Calculated properties

## NaYPb2O6 (sodium yttrium lead oxide) (#123), at a pressure of 4 GPa
DFT (PBEsol) results
remark: doubtful
density of states within about 0.2 eV of the Fermi energy: 0.047 states/eV per atom

## PdNi (P4/nmm)
DFT (r2SCAN) results
density of states within about 0.2 eV of the Fermi energy: 0.839 states/eV per atom
Fermi-surface average of vF: 3.728 10⁵ m/s
electron spin polarization in an energy window around EF: -57.17 %
largest local spin magnetic moment μ_spin: 0.851 μB

## TiMoCo4 intermetallic (#216)
WC results
density of states within about 0.2 eV of the Fermi energy: 1.746 states/eV per atom

## NiCdInZn intermetallic (#99)
DFT (PBE) results
density of states within about 0.2 eV of the Fermi energy: 0.336 states/eV per atom
Fermi-surface average of vF: 7.558 10⁵ m/s

## RuAl2Co (Fm-3m), at 5 GPa
DFT (PBEsol) results
density of states within about 0.2 eV of the Fermi energy: 0.488 states/eV per atom
Fermi-surface average of vF: 4.874 10⁵ m/s

## Sr2MgReO6 (strontium magnesium rhenium oxide) (#225)
DFT (PBE) results
density of states within about 0.2 eV of the Fermi energy: 0.376 states/eV per atom
electron spin polarization in an energy window around EF: 75.11 %
largest local spin magnetic moment μ_spin: 0.727 μB

## AgCd2FeO4 (P2/m)
DFT (PBEsol) results
density of states within about 0.2 eV of the Fermi energy: 0.309 states/eV per atom
electron spin polarization in an energy window around EF: -10.92 %
largest local spin magnetic moment μ_spin: 3.458 μB

## HgMnSi (mercury manganese silicide) (#216), keeping the AuMnSi lattice
DFT (PBE) results
density of states within about 0.2 eV of the Fermi energy: 0.497 states/eV per atom
Fermi-surface average of vF: 5.337 10⁵ m/s
electron spin polarization in an energy window around EF: -41.84 %
largest local spin magnetic moment μ_spin: 3.901 μB

## Nb4WCN4 (#156)
DFT (LDA) results
density of states within about 0.2 eV of the Fermi energy: 0.221 states/eV per atom

## GeGa2S4 (#166), at a pressure of 8 GPa
r2SCAN+rVV10 results
density of states within about 0.2 eV of the Fermi energy: 0.147 states/eV per atom

## TiMoSi4 (titanium molybdenum silicide) (#38), (100)-plane biaxial strain: -2.4%
DFT (PBEsol) results
density of states within about 0.2 eV of the Fermi energy: 0.631 states/eV per atom
strain energy Es: 2.003 meV per atom
mean biaxial stress (tension positive): -0.174 GPa

## Cu2SBr2 (#47)
DFT (LDA) results
density of states within about 0.2 eV of the Fermi energy: 0.868 states/eV per atom

## Ge (P63/mmc)
WC+SOC results
density of states within about 0.2 eV of the Fermi energy: 0.444 states/eV per atom

## MoB (I41/amd), +3% biaxial strain in the (100) plane, other dimensions held
DFT (PBEsol) results
density of states within about 0.2 eV of the Fermi energy: 0.370 states/eV per atom
strain energy Es: 41.09 meV per atom
mean biaxial stress (tension positive): 20.17 GPa

## MoW intermetallic (#156)
DFT (PBEsol) results
density of states within about 0.2 eV of the Fermi energy: 0.783 states/eV per atom

## ReSSe (#160)
DFT (LDA) results
density of states within about 0.2 eV of the Fermi energy: 1.001 states/eV per atom
Fermi-surface average of vF: 2.295 10⁵ m/s